First-principles data

Formula	Symmetry	Theory	Result
niobium oxynitride	Fdd2, no. 43	DFT-r2SCAN	mh* (∥ b) 0.60 m_0; hole effective mass along [100] 1.2 m_0; hole effective mass along the c axis 1.8 m_0
Cl₆I₂K₃U	C2/m, no. 12	r2SCAN+U	mh* (∥ b) 2.3 m_0; hole effective mass along the c axis 8.5 m_0
CoSiF₆·6H₂O	P-1, no. 2	r2SCAN+U+rVV10	hole effective mass along the c axis 37 m_0
Al₂LaNdO₆	Imm2, no. 44	DFT-r2SCAN	hole effective mass along [100] 1.7 m_0; mh* (∥ b) 1.8 m_0; hole effective mass along the c axis 2.0 m_0